Simulation summary

We ran DFT (r2SCAN) on a Ga atom (bonded to 5 O; 3.05 Å from the defect) at interstitial H (charge -1; as H on metal; nearest metals Zn at 1.6 Å, Ga at 1.9 Å, Ga at 2.9 Å, Ga at 2.9 Å and Ga at 3.0 Å) in amorphous Ga-Zn mixed oxide with a molar Ga-to-Zn ratio of 2:1 (remark: not checked against measurements; a learned potential made the glass; usually not the lowest form at this charge; without the cell's charged background, about 0.2 eV higher per unit of positive charge; with the core hole its sign may differ) and found that its ΔE_B(Ga 1s, initial state) with respect to the pristine-film Ga average is 0.12 eV and its initial-state Ga 1s core-level binding energy shift relative to the same atom in the defect-free structure is -0.18 eV.
We ran DFT (r2SCAN) on a Ga atom (bonded to 4 O; 3.64 Å from the defect) at an O vacancy holding two H (charge 0; as two H on metals; the missing O was bonded to 3 Ga; nearest metals Ga at 1.9 Å, Ga at 2.3 Å, Ga at 2.7 Å, Ga at 3.0 Å and Ga at 3.3 Å) in amorphous In-Ga mixed oxide with a molar In-to-Ga ratio of 1:2 (remark: not checked against measurements; a learned potential made the glass; includes a lasting rearrangement of the glass; with the core hole its sign may differ) and found that its ΔE_B(Ga 1s, initial state) with respect to the pristine-film Ga average is -0.28 eV and its initial-state Ga 1s core-level binding energy shift relative to the same atom in the defect-free structure is -0.03 eV.
When a Ga atom (bonded to 5 O; to 4 O without the defect; 2.56 Å from the defect) at interstitial H (charge +1; as a hydroxyl; nearest metals Ga at 2.5 Å, Ga at 2.6 Å, Ga at 2.6 Å, Ga at 2.7 Å and Ga at 3.3 Å) in amorphous Ga-Zn oxide (Ga:Zn = 5:1) is calculated with DFT (r2SCAN) (remark: not checked against measurements; a learned potential made the glass; includes a lasting rearrangement of the glass; without the cell's charged background, about 0.2 eV higher per unit of positive charge; with the core hole its sign may differ), the ΔE_B(Ga 1s, initial state) with respect to the pristine-film Ga average is -0.64 eV and the initial-state Ga 1s core-level binding energy shift relative to the same atom in the defect-free structure is -0.50 eV.
We ran DFT (r2SCAN) on a Ga atom (neighbours O at 1.82, 1.84, 1.85 and 1.91 Å; nearest metal Ga at 3.02 Å) in amorphous InGaZnO_x (In/Ga/Zn molar ratio 1/3/6) (undefected host, quenched structure no. 8) (remark: not checked against measurements; a learned potential made the glass) and found that its ΔE_B(Ga 1s, initial state) with respect to the pristine-film Ga average is 0.01 eV.
When a Ga atom (bonded to 5 O; 3.09 Å from the defect) at an O vacancy with two H 4.0 and 5.8 Å away (charge +2; as one H on metal and a hydroxyl; the missing O was bonded to 3 Ga; the metals nearest to the vacant site are Ga at 2.1 Å, Ga at 2.2 Å, Ga at 2.6 Å, Ga at 2.8 Å and Ga at 3.0 Å) in amorphous In-Ga oxide (In:Ga = 1:5) is calculated with DFT (r2SCAN) (remark: not checked against measurements; a learned potential made the glass; includes a lasting rearrangement of the glass; without the cell's charged background, about 0.2 eV higher per unit of positive charge; with the core hole its sign may differ), the ΔE_B(Ga 1s, initial state) with respect to the pristine-film Ga average is 0.20 eV and the initial-state Ga 1s core-level binding energy shift relative to the same atom in the defect-free structure is 0.17 eV.
We ran DFT (r2SCAN) on a Ga atom (bonded to 4 O; to 5 O without the defect; 2.38 Å from the defect) at an O vacancy holding one H (charge +1; as H on metal; the missing O was bonded to 3 In and 1 Ga; nearest metals In at 2.1 Å, In at 2.3 Å, In at 2.3 Å, Ga at 2.4 Å and Ga at 3.7 Å) in amorphous In-Ga-Zn oxide (In:Ga:Zn = 3:2:1) (remark: not checked against measurements; a learned potential made the glass; without the cell's charged background, about 0.2 eV higher per unit of positive charge; with the core hole its sign may differ) and found that its ΔE_B(Ga 1s, initial state) with respect to the pristine-film Ga average is 0.05 eV and its initial-state Ga 1s core-level binding energy shift relative to the same atom in the defect-free structure is 0.07 eV.
We ran DFT (r2SCAN) on a Ga atom (bonded to 4 O; 3.60 Å from the defect) at interstitial H (charge +1; as a hydroxyl; nearest metals Ga at 2.3 Å, In at 2.5 Å, In at 2.5 Å, Ga at 2.6 Å and Ga at 2.8 Å) in amorphous InGaZnO_x (In/Ga/Zn molar ratio 1/4/1) (remark: not checked against measurements; a learned potential made the glass; without the cell's charged background, about 0.2 eV higher per unit of positive charge; with the core hole its sign may differ) and found that its ΔE_B(Ga 1s, initial state) with respect to the pristine-film Ga average is -0.08 eV and its initial-state Ga 1s core-level binding energy shift relative to the same atom in the defect-free structure is 0.04 eV.
When a Ga atom (bonded to 5 O; 3.91 Å from the defect) at interstitial H (charge -1; as H on metal; nearest metals Zn at 1.6 Å, Ga at 1.7 Å, Ga at 3.2 Å, Ga at 3.5 Å and Zn at 3.6 Å) in amorphous InGaZnO_x (In/Ga/Zn molar ratio 2/3/1) is calculated with DFT (r2SCAN) (remark: not checked against measurements; a learned potential made the glass; usually not the lowest form at this charge; without the cell's charged background, about 0.2 eV higher per unit of positive charge; with the core hole its sign may differ), the ΔE_B(Ga 1s, initial state) with respect to the pristine-film Ga average is -0.15 eV and the initial-state Ga 1s core-level binding energy shift relative to the same atom in the defect-free structure is -0.33 eV.